First-principles data

LDA predicts that the (11-20) surface of hexagonal MgPbSSe (space group P-6m2) (t_film = 4.0 Å) has an E_vac − E_CBM of 3.6 eV.